Simulation summary

Ir$_{2}$RhCo$_{3}$ [P3m1] / PBEsol+DMFT / largest long-lived d-shell local moment in the paramagnetic state: 0.958 μB / max. instantaneous d moment: 1.700 μB / m*/m$_{band}$: 2.084
CrPdP, film, in (10-10) orientation,, ca. 11 Å thick, outermost chromium exchanged for molybdenum / PBEsol+DMFT / largest long-lived d-shell local moment in the paramagnetic state: 3.350 μB / max. instantaneous d moment: 3.610 μB
MnCoPdNi [P4$_{2}$/mmc] / PBEsol+DMFT / largest long-lived d-shell local moment in the paramagnetic state: 3.752 μB / max. instantaneous d moment: 3.871 μB
HfMoO$_{4}$ [Cmmm] / PBEsol+DMFT / largest long-lived d-shell local moment in the paramagnetic state: 1.803 μB / max. instantaneous d moment: 2.169 μB